Crystal, Symmetry, Functional, Volume [Å³ per atom]
Hf2Zr3NbN6, "P-6m2, No. 187", PBEsol, 11.4